r²SCAN+rVV10 run on amorphous SiO2 with 4.1 OH groups/nm², surface O atom (bonded to Si, and to Hf of the adsorbate; level with the adsorbate-free surface's top heavy atom) beside the adsorbed product of the step (O)2HfCl2* + H2O → (O)2HfCl(OH)* + HCl (earlier: HfCl4 binds at O-H and loses Cl as HCl, then the grafted group loses Cl as HCl to another O-H), at a coverage of 0.69/nm² (remark: one small patch, and a learned potential made the glass; the surface is metastable, as it has a lower form; the product may have lower forms) finished: oxygen–silicon bond length = 1.60 Å, substrate–adsorbate bond distance d(O–Hf) = 1.95 Å